{"formula": "gas-phase reaction Rh(EtCp)(chd) → Rh(chd) + EtCp", "case": "chd: 1,3-cyclohexadiene", "xc": "a collision-limit estimate on r2SCAN-D4//PBE0-D3(BJ) with Lindemann falloff", "remark": "not checked against measurements; a structure keeps a stray imaginary mode", "log10 of the upper limit to the rate constant in s⁻¹ at 300 °C in 100 Pa of N2": -18.4}
{"formula": "gas-phase reaction CHCNH2 → CHCNH + H", "xc": "a collision-limit estimate on ωB97M-V//PBE0-D3(BJ) with Lindemann falloff", "remark": "not checked against measurements", "log10 of the upper limit to the rate constant in s⁻¹ at 300 °C in 100 Pa of N2": -17.4}
{"formula": "gas-phase reaction Cl2 → 2 Cl", "xc": "a collision-limit estimate on ωB97M-V//PBE0-D3(BJ) with Lindemann falloff", "remark": "not checked against measurements", "log10 of the upper limit to the rate constant in s⁻¹ at 300 °C in 100 Pa of N2": -15.1}
{"formula": "gas-phase reaction WO2F → WOF + O", "xc": "a collision-limit estimate on r2SCAN-D4//PBE0-D3(BJ) with Lindemann falloff", "remark": "not checked against measurements", "log10 of the upper limit to the rate constant in s⁻¹ at 300 °C in 100 Pa of N2": -49.7}
{"formula": "the gas-phase reaction Al(CH3CH(CH2)CH3)2(EtCp) → Al(CH3CH(CH2)CH3)(EtCp)(CH3) + CH3CHCH2", "xc": "transition-state theory on ωB97M(2)//PBE0-D3(BJ) with Lindemann falloff", "remark": "the same calculation in ωB97M-V missed its lab check on main-group rates; a bond opens before this saddle, over an unknown barrier", "log10 of the upper limit to the rate constant in s⁻¹ at 300 °C in 100 Pa of N2": -4.2}
{"formula": "the gas-phase reaction CH3C(CH3)2CH3 → CH3C(CH2)(CH3)CH3 + H", "xc": "a collision-limit estimate on PBE0-D3(BJ) with Lindemann falloff", "remark": "not checked against measurements", "log10 of the upper limit to the rate constant in s⁻¹ at 300 °C in 100 Pa of N2": -19.2}
{"formula": "the gas-phase reaction Ti(CH3CH(CH3)O)4 → Ti(CH3CH(CH3)O)3 + CH3CH(CH3)O", "xc": "a collision-limit estimate on PBE0-D3(BJ) with Lindemann falloff", "remark": "not checked against measurements", "log10 of the upper limit to the rate constant in s⁻¹ at 300 °C in 100 Pa of N2": -13.1}
{"formula": "gas-phase reaction cyclo[CH2CH2CH2CHCH] → cyclo[CH2CHCH2CHCH] + H", "xc": "a collision-limit estimate on ωB97M(2)//PBE0-D3(BJ) with Lindemann falloff", "remark": "not checked against measurements", "log10 of the upper limit to the rate constant in s⁻¹ at 300 °C in 100 Pa of N2": -20.2}